Simulation summary

r2SCAN meta-GGA gives the (021) facet of orthorhombic Al5Ru6W (Cmmm, #65) (outermost layer Al, subsurface Ru, Al, Ru and W) a workfunction of 4.50 eV. r2SCAN meta-GGA predicts that the (10-10) facet of dhcp lanthanum (outermost layer La, subsurface 2 La) has a workfunction of 3.08 eV. Experiment gives La (P63/mmc) a work function of 3.3 eV (thermal work function). r2SCAN meta-GGA predicts that the (001) surface of α-TiO (C2/m) (ending in half a plane of O over TiO) has a workfunction of 3.32 eV. Experiment gives TiO (phase not stated) a work function of 4.7 eV (photoemission spectroscopy). r2SCAN meta-GGA predicts that the (010) facet of monoclinic CdCu2GeS3Se (Cm, #8) (outermost layer a half layer of CuS, subsurface CdGeSeS) has a workfunction of 5.66 eV.